Simulation summary

1. bilayer of ZrSSe (S-Zr-Se from the bottom) on ZrSSe (Se-Zr-S from the bottom) with its upper layer shifted 1/6 of the cell's long diagonal from AcB BcA stacking, sites lettered from the bottom, anions in capitals, AcB CaB is at 1/3: r2SCAN+rVV10 (remark: not checked against measurements) energy relative to AcB CaB stacking 38.08 meV per unit cell, interlayer spacing between the facing atomic planes 3.342 Å, electrostatic potential step (vacuum above minus below) -4.3 mV